Formula, Space group, Case, Theory, Remark, WF [eV]
Nb3Al, Pm-3n, "free-standing [110] nanowire (d = 0.58 nm), 11-atom Al3Nb8 repeat unit", DFT-r2SCAN, "this method missed its lab check on elements' work functions; partly reconstructed from the ideal cut; magnetic here, unlike the bulk, perhaps spuriously; counted from a Fermi level inside its gap", 3.60